DFT results

PdNi3 (R-3m), no spin by PBE → total energy minus that of the run with ferromagnetic starting moments 66.04 meV per Ni atom
fcc nickel, treated as non-magnetic by PBEsol → total energy minus that of the run with ferromagnetic starting moments 49.40 meV per Ni atom
Pd2Ni3 (Immm), no spin by r2SCAN (remark: doubtful: it includes the strain energy of another functional's geometry) → total energy minus that of the run with ferromagnetic starting moments 105.2 meV per Ni atom
CuAu-type NiPt, treated as non-magnetic by PBE (remark: doubtful: it includes the strain energy of another functional's geometry) → total energy minus that of the run with ferromagnetic starting moments 35.36 meV per Ni atom
hexagonal PdNi (P6̄m2), treated as non-magnetic by PBE → total energy minus that of the run with ferromagnetic starting moments 99.77 meV per Ni atom
NiCO3 (R-3c), no spin by PBE → total energy minus that of the run with ferromagnetic starting moments 733.6 meV per Ni atom
monoclinic nickel tungstate (P2/c), collinear AFM, moments changing sign from one (001) plane to the next by BLYP (remark: doubtful: it includes the strain energy of another functional's geometry) → total energy minus that of the run with ferromagnetic starting moments -11.74 meV per Ni atom
Ni2SiO4 (Fd-3m), no spin by WC → total energy minus that of the run with ferromagnetic starting moments 668.2 meV per Ni atom
orthorhombic PdPtNi₆ (Pmm2), treated as non-magnetic by r2SCAN (remark: doubtful: it includes the strain energy of another functional's geometry) → total energy minus that of the run with ferromagnetic starting moments 129.4 meV per Ni atom
orthorhombic PtNi₅ (Cmmm), treated as non-magnetic by TPSS (remark: doubtful: it includes the strain energy of another functional's geometry) → total energy minus that of the run with ferromagnetic starting moments 54.89 meV per Ni atom
cubic CdNi₂O₄ (Fd3̄m), treated as non-magnetic by r2SCAN → total energy minus that of the run with ferromagnetic starting moments 363.9 meV per Ni atom
monoclinic Ni₄SiPd₃ (Pm), treated as non-magnetic by LDA (remark: doubtful: it includes the strain energy of another functional's geometry) → total energy minus that of the run with ferromagnetic starting moments -0.34 meV per Ni atom
hexagonal Y₃NiAlS₇ (P6₃), collinear AFM, moments changing sign from one (0001) plane to the next by PBEsol (remark: doubtful: it includes the strain energy of another functional's geometry) → total energy minus that of the run with ferromagnetic starting moments -68.36 meV per Ni atom
tetragonal BaNi₂PAs (P4mm), collinear AFM, moments changing sign from one (110) plane to the next by rVV10 (remark: doubtful: it includes the strain energy of another functional's geometry) → total energy minus that of the run with ferromagnetic starting moments 9.09 meV per Ni atom
NiHgF3 (Pm-3m), spins alternating (110) planes by BLYP+U (remark: doubtful: it includes the strain energy of another functional's geometry) → total energy minus that of the run with ferromagnetic starting moments 9.29 meV per Ni atom
orthorhombic PdNiAg₂ (Pmmm), treated as non-magnetic by PBE → total energy minus that of the run with ferromagnetic starting moments 4.41 meV per Ni atom
rhombohedral PtNi₆ (R3̄m), treated as non-magnetic by PBE → total energy minus that of the run with ferromagnetic starting moments 60.61 meV per Ni atom
tetragonal AuNi₂ (I4/mmm), collinear AFM, moments changing sign from one (110) plane to the next by PBE (remark: doubtful: it includes the strain energy of another functional's geometry) → total energy minus that of the run with ferromagnetic starting moments 33.84 meV per Ni atom
orthorhombic PdNi₂ (Immm), collinear AFM, moments changing sign from one (010) plane to the next by PBEsol (remark: doubtful: it includes the strain energy of another functional's geometry) → total energy minus that of the run with ferromagnetic starting moments 68.93 meV per Ni atom
SrNiO2 (Cmcm), no spin by r2SCAN (remark: doubtful: it includes the strain energy of another functional's geometry) → total energy minus that of the run with ferromagnetic starting moments -0.55 meV per Ni atom
tetragonal nickel tantalate (P4₂/mnm), treated as non-magnetic by revTPSS (remark: doubtful: it includes the strain energy of another functional's geometry) → total energy minus that of the run with ferromagnetic starting moments 1067 meV per Ni atom
Pd3Ni4 (R-3m), no spin by RPBE (remark: doubtful: it includes the strain energy of another functional's geometry) → total energy minus that of the run with ferromagnetic starting moments 76.76 meV per Ni atom
rhombohedral Ni₃SO₆ (R3), treated as non-magnetic by r2SCAN (remark: doubtful: it includes the strain energy of another functional's geometry) → total energy minus that of the run with ferromagnetic starting moments 920.4 meV per Ni atom
rhombohedral bismuth nickelate (R3c), collinear AFM, moments changing sign from one (0001) plane to the next by LDA → total energy minus that of the run with ferromagnetic starting moments 3.96 meV per Ni atom